Calculations on hexamethyldisilazane adsorbed on amorphous SiO2 with 4.1×10¹⁴ OH/cm² (1.45 nm² supercell) with r²SCAN+rVV10 (remark: one patch of a glass that a learned potential made; the reference surface relaxed to a lower form; the slab has a lower form) yield a minimum interatomic distance between N of the adsorbed molecule and H of the substrate surface of 1.59 angstrom and a net Bader charge of the adsorbed molecule of 0.12 e.